First-principles data

| Compound | System | Theory | Remark | Result |
|---|---|---|---|---|
| Hf_Rh in the outermost atomic layer of Rh(100) | - | r2SCAN+rVV10 on rescaled rev-vdW-DF2 geometries | the same calculation in rev-vdW-DF2 missed its lab check on pure metals | substitution energy (Hf taken from solid Hf, Rh returned to solid Rh) -2.71 eV; segregation energy (from the like site 3.7 Å deep, negative if this site is favored) -0.29 eV |
| substitutional Mo at the Ni site 0.3 Å below the Ni/Si-terminated NiSi(111) surface | off-site relaxation of Mo, indices for a cell with b < a < c | r2SCAN+rVV10 on rescaled rev-vdW-DF2 geometries | the same calculation in rev-vdW-DF2 missed its lab check on pure metals | substitution energy (Mo taken from solid Mo, Ni returned to ferromagnetic solid Ni) 1.31 eV; segregation energy (from the like site 4.0 Å deep, negative if this site is favored) -0.21 eV |
| Hf in place of one Mo atom 4.4 Å below the Mo(110) surface | - | rev-vdW-DF2 | this method missed its lab check on pure metals | substitution energy (Hf taken from solid Hf, Mo returned to solid Mo) -0.50 eV |
| Al_Si in CoSi₂(111) (Si-terminated, top-plane site) | - | BEEF-vdW on rescaled rev-vdW-DF2 geometries | the same calculation in rev-vdW-DF2 missed its lab check on pure metals; the thin clean slab is slightly more stable with its upper planes slid | substitution energy (Al taken from solid Al, Si returned to solid Si) 0.26 eV; segregation energy (from the like site 6.1 Å deep, negative if this site is favored) 0.16 eV |